Within DFT-r2SCAN, Zr2Fe2Rh2GaAl (space group P-4m2, #115) is found to have a shortest Rh–Al bond length of 2.68 Å, a shortest Zr–Rh bond length of 2.68 Å, a shortest Zr–Fe bond length of 2.70 Å and a shortest Fe–Ga bond length of 2.71 Å.
Pb2ZnNiO6 (space group R3, #146) was studied in r²SCAN+U, where its shortest Zn–O bond length equals 2.03 Å, its shortest Ni–O bond length equals 2.05 Å and its shortest Pb–O bond length equals 2.13 Å.
Within r²SCAN+U, Co3O2(BO3) ludwigite is found to have a shortest B–O bond length of 1.36 Å and a shortest Co–O bond length of 1.92 Å.
Within DFT-r2SCAN, MgRh2Ga (space group P4/mmm, #123) is found to have a shortest Rh–Ga bond length of 2.58 Å and a shortest Mg–Rh bond length of 2.69 Å.
Li2ReCl6 (space group Pnnm, #58) was studied in DFT-r2SCAN, where its shortest Re–Cl bond length equals 2.36 Å and its shortest Li–Cl bond length equals 2.51 Å.
NaTl2InCl6 (space group P21/c) was studied in r²SCAN+rVV10, where its shortest In–Cl bond length equals 2.52 Å, its shortest Na–Cl bond length equals 2.72 Å and its shortest Tl–Cl bond length equals 3.20 Å.
Within DFT-r2SCAN, Fe3GeC (space group Cmcm) is found to have a shortest Fe–C bond length of 1.90 Å and a shortest Fe–Ge bond length of 2.46 Å.
Ba2SrMgO (space group P4/mmm) was studied in r²SCAN+rVV10, where its shortest Sr–O bond length equals 2.56 Å, its shortest Ba–O bond length equals 2.83 Å and its shortest Ba–Mg bond length equals 3.81 Å.
Within r²SCAN+U+rVV10, BaMnSn2F8 (space group P-1, #2) is found to have a shortest Mn–F bond length of 2.06 Å, a shortest Sn–F bond length of 2.17 Å and a shortest Ba–F bond length of 2.65 Å.
LaMgNi2P2 (space group P-3m1, #164) was studied in DFT-r2SCAN, where its shortest Ni–P bond length equals 2.31 Å, its shortest Mg–Ni bond length equals 2.59 Å and its shortest La–P bond length equals 3.05 Å.
Within DFT-r2SCAN, Sr2Pd4GaSn3 (space group P-4m2, #115) is found to have a shortest Pd–Ga bond length of 2.65 Å, a shortest Pd–Sn bond length of 2.65 Å and a shortest Sr–Sn bond length of 3.51 Å.
Within DFT-r2SCAN, hexagonal ReB2 (space group P63/mmc) is found to have a smallest boron–boron separation d_min of 1.82 Å and a shortest Re–B bond length of 2.22 Å.
Na4ThS4 (space group C2/m, #12) was studied in r²SCAN+rVV10, where its shortest Na–S bond length equals 2.74 Å and its shortest Th–S bond length equals 2.76 Å.
K3MgMn2Cl9 (space group P-3m1) was studied in r²SCAN+U+rVV10, where its shortest Mg–Cl bond length equals 2.47 Å, its shortest Mn–Cl bond length equals 2.50 Å and its shortest K–Cl bond length equals 3.52 Å.
Ag2GeTeO6 (space group P-31c, #163) was studied in DFT-r2SCAN, where its shortest Ge–O bond length equals 1.90 Å, its shortest Te–O bond length equals 1.94 Å and its shortest Ag–O bond length equals 2.39 Å.
GaV2S4 (space group Imm2, #44) was studied in DFT-r2SCAN, where its shortest V–S bond length equals 2.36 Å and its shortest Ga–S bond length equals 2.80 Å.
Within r²SCAN+rVV10, C34H8Cu4F20 (space group P-1, #2) is found to have a shortest C–H bond length of 1.08 Å, a shortest C–F bond length of 1.33 Å, a smallest carbon–carbon separation d_min of 1.37 Å and a shortest Cu–C bond length of 1.98 Å.
Within DFT-r2SCAN, SrZn3Al (space group I4mm) is found to have a shortest Zn–Al bond length of 2.58 Å, a smallest zinc–zinc separation d_min of 2.58 Å and a shortest Sr–Zn bond length of 3.35 Å.
Within r²SCAN+rVV10, CaGeSe2 (space group Pm) is found to have a shortest Ge–Se bond length of 2.59 Å and a shortest Ca–Se bond length of 2.91 Å.
Within DFT-r2SCAN, BaAgScS3 (space group Cmcm) is found to have a shortest Ag–S bond length of 2.45 Å, a shortest Sc–S bond length of 2.69 Å and a shortest Ba–S bond length of 3.10 Å.
Within DFT-r2SCAN, Sr3Ca4 (space group Immm, #71) is found to have a shortest Sr–Ca bond length of 4.01 Å.
Within DFT-r2SCAN, MgMoSn4 (space group I4/mcm, #140) is found to have a shortest Mg–Mo bond length of 2.80 Å and a shortest Mo–Sn bond length of 2.90 Å.
Zr3Co4As4 (space group Pm, #6) was studied in DFT-r2SCAN, where its shortest Co–As bond length equals 2.32 Å, its shortest Zr–As bond length equals 2.66 Å and its shortest Zr–Co bond length equals 2.72 Å.
Sr3Pt4Si2 (space group C2/m, #12) was studied in DFT-r2SCAN, where its shortest Pt–Si bond length equals 2.35 Å and its shortest Sr–Pt bond length equals 3.09 Å.
Within r²SCAN+rVV10, VSe4I (space group C2/c) is found to have a smallest selenium–selenium separation d_min of 2.32 Å, a shortest V–Se bond length of 2.54 Å and a smallest iodine–iodine separation d_min of 3.18 Å.
SrPbAc2O6 (space group R3, #146) was studied in DFT-r2SCAN, where its shortest Pb–O bond length equals 2.18 Å, its shortest Sr–O bond length equals 2.41 Å and its shortest Ac–O bond length equals 2.46 Å.
RbPbPaO5 (space group C2/c, #15) was studied in DFT-r2SCAN, where its shortest Pb–O bond length equals 2.07 Å, its shortest Pa–O bond length equals 2.13 Å and its shortest Rb–O bond length equals 2.87 Å.
Within DFT-r2SCAN, CaNiAl4 (space group Cmcm) is found to have a shortest Ni–Al bond length of 2.30 Å, a smallest aluminum–aluminum separation d_min of 2.60 Å and a shortest Ca–Al bond length of 3.06 Å.
La2Pd9Ag (space group P4/mmm) was studied in DFT-r2SCAN, where its shortest Pd–Ag bond length equals 2.80 Å, its smallest palladium–palladium separation d_min equals 2.80 Å and its shortest La–Pd bond length equals 2.92 Å.
Within DFT-r2SCAN, Li3Mg2BrO6 (space group C2/m, #12) is found to have a shortest Br–O bond length of 2.00 Å, a shortest Mg–O bond length of 2.08 Å and a shortest Li–O bond length of 2.09 Å.
Within DFT-r2SCAN, CaCuPuS3 (space group Cmcm, #63) is found to have a shortest Cu–S bond length of 2.31 Å, a shortest Pu–S bond length of 2.77 Å and a shortest Ca–S bond length of 2.88 Å.
Cs3Mn2Br7 (space group I4/mmm, #139) was studied in r²SCAN+U+rVV10, where its shortest Mn–Br bond length equals 2.65 Å and its shortest Cs–Br bond length equals 3.59 Å.